SrCa2YPt (P4/mmm), neutral Y vacancy, 30-atom cell by vdW-DF2 → density of states within about 0.4 eV of the Fermi level 0.878 states/eV per atom
PtGe2 (Pnnm), (110) surface, 12.7 Å film by WC → density of states within about 0.4 eV of the Fermi level 0.340 states/eV per atom